[GGA-PBEsol] beta-KBiS₂(112̄0) slab, 8.2 Å slab: mean nearest-neighbor separation = 2.709 Å, z_max − z_min of the slab's atomic positions = 6.704 Å, minimum nearest-neighbour distance = 2.556 Å
[PBE+D3(BJ)] LaZrBr2 (space group R3m), sheet, 1 layer: mean nearest-neighbor separation = 2.917 Å, distance between the outermost atomic planes = 6.701 Å, lattice parameter a = 3.698 Å
[GGA-PBEsol] MnS, thin (001)-oriented layer, approx. thickness 12 Å, Ni instead of the outermost Mn: mean nearest-neighbor separation = 2.274 Å, distance between the outermost atomic planes = 9.949 Å, nearest-neighbor distance between a substituted site and the rest of the film = 2.191 Å
[GGA-PBEsol] HfZr₄N₅(010) slab (space group #71), 9.1 Å slab: mean nearest-neighbor separation = 2.194 Å, z_max − z_min of the slab's atomic positions = 6.938 Å, minimum nearest-neighbour distance = 2.105 Å
[GGA-PBE] rock-salt VC(001) slab (space group #225), 8.3 Å slab: mean nearest-neighbor separation = 1.994 Å, z_max − z_min of the slab's atomic positions = 6.311 Å, minimum nearest-neighbour distance = 1.918 Å
[PBE+D3(BJ)] CdI2-type SnSe₂, freestanding sheet, thickness of 5 layers: mean nearest-neighbor separation = 2.726 Å, distance between the outermost atomic planes = 27.23 Å, average spacing between adjacent layers = 6.011 Å
[GGA-PBEsol] c-BN(110) slab, 14.0 Å slab: mean nearest-neighbor separation = 1.534 Å, z_max − z_min of the slab's atomic positions = 12.75 Å, minimum nearest-neighbour distance = 1.454 Å
[GGA-PBEsol] V₂ZnAl(110) slab (space group #123), 3.7 Å slab: mean nearest-neighbor separation = 2.512 Å, z_max − z_min of the slab's atomic positions = 2.053 Å, minimum nearest-neighbour distance = 2.433 Å
[GGA-PBE] sphalerite ZnTe(110) slab, 13.1 Å slab: mean nearest-neighbor separation = 2.634 Å, z_max − z_min of the slab's atomic positions = 11.31 Å, minimum nearest-neighbour distance = 2.609 Å
[GGA-PBE] Si₂CN₄(100) slab (space group #41), 11.1 Å slab: mean nearest-neighbor separation = 1.487 Å, z_max − z_min of the slab's atomic positions = 9.561 Å, minimum nearest-neighbour distance = 1.201 Å
[GGA-PBEsol] Ga₂AsSb, thin (112̄0)-oriented layer, approximately 8 Å thick, {110} in cubic notation, with phosphorus replacing the outermost arsenic: mean nearest-neighbor separation = 2.449 Å, distance between the outermost atomic planes = 7.127 Å, nearest-neighbor distance between a substituted site and the rest of the film = 2.346 Å
[GGA-PBEsol] rock-salt NbC (space group Fm-3m), (001) surface, 6.7 Å film: mean nearest-neighbor separation = 2.151 Å, z_max − z_min of the slab's atomic positions = 4.582 Å, minimum nearest-neighbour distance = 2.073 Å
[GGA-PBE] K₂Sn₂AsSb(112̄0) slab (space group #156), 4.3 Å slab: mean nearest-neighbor separation = 2.930 Å, z_max − z_min of the slab's atomic positions = 2.936 Å, minimum nearest-neighbour distance = 2.595 Å
[GGA-PBEsol] AlB2-type TaB2 (space group P6/mmm), (11-20) surface, 6.2 Å film: mean nearest-neighbor separation = 1.975 Å, z_max − z_min of the slab's atomic positions = 4.666 Å, minimum nearest-neighbour distance = 1.751 Å
[PBE+D3(BJ)] InS (space group #194), freestanding sheet, thickness of 2 layers: mean nearest-neighbor separation = 2.534 Å, distance between the outermost atomic planes = 13.29 Å, average spacing between adjacent layers = 8.110 Å
[GGA-PBEsol] TaNbAsP(010) slab (space group #44), 5.1 Å slab: mean nearest-neighbor separation = 2.487 Å, z_max − z_min of the slab's atomic positions = 3.566 Å, minimum nearest-neighbour distance = 2.435 Å